DFT results

AlN, cadmium at the aluminum position (CdAl), charge 0, spin 1/2, about C3v symmetry, nucleus: N with 4 Al at 1.89 Å, 2.87 Å from the atom with the most spin, mean of 3 alike
functional: DD-PBE0 on HSE06 geometries
isotropic ¹⁴N hfcc: 2.74 MHz
¹⁴N anisotropic hyperfine constant b (A∥ = a + 2b): 2.52 MHz
quadrupolar coupling constant CQ for nitrogen-14: 0.16 MHz
spin density integrated over the atom's Voronoi cell: 0.044 electrons

GaN, fluorine-boron pair (F_i–B_Ga), charge 0, spin 1/2, about Cs symmetry, nucleus: N with 3 Ga at 1.90 to 1.92 Å and 1 F at 2.00 Å, with the most spin
functional: DD-PBE0 on HSE06 geometries
isotropic ¹⁴N hfcc: 33.0 MHz
¹⁴N anisotropic hyperfine constant b (A∥ = a + 2b): 40.5 MHz
quadrupolar coupling constant CQ for nitrogen-14: 3.93 MHz
spin density integrated over the atom's Voronoi cell: 0.815 electrons

h-BN, silicon-carbon pair (SiB–CB), at the measured lattice, charge +1, spin 1/2, about C1 symmetry, nucleus: N with 2 B at 1.43 to 1.44 Å and 1 Si at 1.68 Å, 1.68 Å from the atom with the most spin
functional: HSE
isotropic ¹⁴N hfcc: 18.1 MHz
¹⁴N anisotropic hyperfine constant b (A∥ = a + 2b): 3.84 MHz
quadrupolar coupling constant CQ for nitrogen-14: -1.30 MHz
asymmetry parameter η: 0.23
spin density integrated over the atom's Voronoi cell: 0.069 electrons
spin-up minus spin-down s occupation in the atom's PAW sphere: 0.007 electrons